crystal & case & method & remark & (d_7,8 − d_bulk)/d_bulk for cation planes numbered from the +P face [%] \\
\hline
a free-standing (101) film of 8 cation layers cut from polar orthorhombic (Pca21) HfO2 & polar axis c, with 1 H2O taken up on each face per 36 Å² cell & r²SCAN+rVV10 & not checked against measurements; it may have no barrier to the lower form; only metastable & -7.0 \\
vacuum-separated ZrO2 (101) slab containing 8 cation planes and constructed from the non-centrosymmetric orthorhombic structure (space group Pca2_1) & polar c axis, coverage of 5 H2O per 37 Å² on each face & r²SCAN+rVV10 & not checked against measurements; it may have no barrier to the lower form; only metastable & 0.5 \\